Na2LiSn3N3 (space group Cmc21) by r2SCAN+rVV10 → formation energy per atom -0.2 eV/atom
tetragonal cesium azide by HSE → calculated lowest direct bandgap 5.44 eV
ZrGe2Te4 (space group Cmmm, no. 65) by r2SCAN+rVV10 → formation energy per atom -0.4 eV/atom
YZrNi2 (space group Pmn2_1, no. 31) by r²SCAN → V/N 18 A^3/atom
TlTmHfSe4 (space group P-1, no. 2) by r2SCAN+rVV10 → K0 34 GPa
ScNi3 (space group P6_3/mmc, no. 194) by r²SCAN (remark: the magnetic order is undecided) → largest local moment 0.27 μB, μ_0M_s 0.13 T, magnitude of the spin polarisation P at the Fermi energy 74 %, lowest energy among non-FM spin configurations, referenced to FM 2 meV per magnetic atom
MgHfAs2 (space group I4_1/amd, no. 141), H_i defect by r²SCAN → binding energy Eb of one inserted H atom -0.99 eV, relaxation volume Ω_rel of an interstitial hydrogen atom 1.3 Å^3
Hf2TeS3 (space group P-3m1) by HSE → calculated bandgap 0.7 eV
IrSn2Ge (space group P2_1/c, no. 14) by r²SCAN → density 9.92 g/cm³, decomposition energy ΔEd (compound minus competing phases) 75 meV atom⁻¹, cohesive energy of the solid 4.53 eV/atom, electronic DOS g(EF) 0.35 per eV per atom
Pb2SnGeTe4 (space group Pm, no. 6) by r2SCAN+rVV10 → density 7.25 g/cm³, cohesive energy of the solid 3.25 eV/atom
lead(II) oxide (space group I4_1/a, no. 88) by HSE → calculated bandgap 3.2 eV; vs measured: PbO (α-PbO litharge, tetragonal, P4/nmm): band gap 1.92 eV
GeNCl (space group R3m, no. 160) by HSE → calculated bandgap 2.0 eV
WHg7As7P6 (space group R3, no. 146) by HSE → calculated bandgap 0.4 eV
zinc-blende BeSe (space group F-43m) by r2SCAN+rVV10 → K0 81 GPa; vs measured: bulk modulus 92.2 GPa
Ga2Te3 (space group P42/mnm) by HSE → calculated lowest direct bandgap 0.93 eV
Sb2O3(SO4)2 (space group R32, no. 155) by r2SCAN+rVV10 → shear modulus of elasticity 43 GPa, Young's modulus of elasticity 100 GPa
Be2GeSiAs4 (space group P222_1, no. 17) by r2SCAN+rVV10 → calculated bandgap 1.1 eV
schafarzikite (FeSb2O4) by r2SCAN+U (on a learned potential's structures, which DFT didn't relax again where its forces were small, with any size correction from that potential's own relaxations) → lowest energy barrier for long-range migration of interstitial Cu 0.25 eV
TiTa5Re10N24 (space group C2/m, no. 12) by PBEsol, harmonic → lowest Γ-point optical phonon frequency (PBEsol, negative if imaginary) 51 cm⁻¹, PBEsol wavenumber of the highest mode at q = 0 with no LO-TO correction 836 cm⁻¹, min ωph(q) over cell-doubling q (PBEsol, < 0 if imaginary) -81 cm⁻¹, most negative imaginary-mode wavenumber calculated with the PBEsol functional (0 if none) -81 cm⁻¹, ω_max (PBEsol phonons) 836 cm⁻¹
GaSn2Bi (space group I-42d) by r2SCAN+rVV10 → K0 44 GPa
copper aluminum ditelluride (space group I-42d, no. 122) by GGA-PBEsol → K0 58 GPa
Cs5InTa6F36 (space group P1, no. 1) by r²SCAN → self-trapping energy EST of a hole 2.17 eV, self-trapped hole (STH) level above Ev 4.12 eV
HgMo2Te4 (space group P-3m1, no. 164), V_Te[0] defect, tellurium chemical potential at its upper limit by r2SCAN+rVV10 → formation enthalpy 2.8 eV
Y3Mg2AlSi2O12 garnet (space group I4_1/acd, no. 142), start: r²SCAN by G0W0 from r2SCAN → min. Eg^dir (G0W0, r2SCAN start) 6.87 eV, direct QP gap minus fundamental QP gap (G_0W_0 from r2SCAN) 0.05 eV
Nb7Tl2C6 (space group P-3m1, no. 164) by r²SCAN → magnetic moment per atom 0.0 Bohr magnetons per atom
GaAlP2 (space group I-42d) by r2SCAN+rVV10 → formation energy per atom -0.6 eV/atom
HfPd2Pt6 (space group P-31m, no. 162) by r²SCAN → formation energy per atom -0.5 eV/atom
BaCuSi(010) slab (space group C2/m, no. 12) by r²SCAN → work function 1.6 eV
Ta2WPt (space group P4/nmm, no. 129) by r²SCAN → density 18.33 g/cm³, decomposition energy ΔEd (compound minus competing phases) 51 meV atom⁻¹, cohesive energy of the solid 7.76 eV/atom, electronic DOS g(EF) 0.73 per eV per atom
Zr2Co2Ga3Al7(100) slab (space group Pmm2, no. 25), spin-unpolarized by r²SCAN → surface formation energy 1.6 J/m^2
K2ZnSi4(210) slab (space group P-4m2, no. 115) by r²SCAN → surface formation energy 0.2 J/m^2
TlAsO3 (space group R-3) by an optimally tuned hybrid (PBE-based, with a spin-orbit correction) → calculated band gap indirectness (E_dir − Eg) from the optimally tuned hybrid 0.19 eV